Calculated properties

At the PBEsol level, tetragonal Ba2SnPbO6 in P4/mmm shows a K0 of 128 GPa.
At the HSE06 level, orthorhombic Ga2AlSb3 in Imm2 shows a calculated direct band gap of 1.300 eV.
According to PET-MAD-S 1.6+D3(BJ) (machine-learned potential), LaYAl2O6 in R32 (+3.6% uniaxial strain along [11-20]) has a cell volume per atom of 10.6 Å³/atom.
At the HSE06 level, tetragonal lead titanate (-0.8% uniaxial deformation along [001]) shows a calculated Eg of 3.18 eV.
According to MACE-MPA-0 (machine-learned potential), HfTa2O6 in P-3m1 (remark: doubtful: it relaxed to a cell whose proportions differ from the given one's by over 8%) has a shear modulus (VRH average) of 75.15 GPa, a VRH-averaged elastic modulus E of 207.7 GPa, an elastic stiffness c11 of 388.1 GPa, an elastic stiffness c12 of 218.6 GPa, an elastic stiffness c13 of 270.6 GPa and an elastic stiffness c33 of 342.2 GPa.
According to LDA, trigonal HgMg3S2Se2 in P3m1 (-1% (11-20) biaxial strain) has a calculated Eg of 1.02 eV.
According to PBEsol, CdCoO2 in Cmmm (remark: doubtful: it includes the strain energy of another functional's geometry) has a formation energy from the elements of -0.64 eV atom⁻¹.
According to PBE, rhombohedral HgGeAsBi in R3m has a D(E) averaged from about 0.2 eV below to about 0.2 eV above EF of 0.568 states/eV per atom and a Fermi velocity averaged over the Fermi surface of 3.442 10⁵ m/s.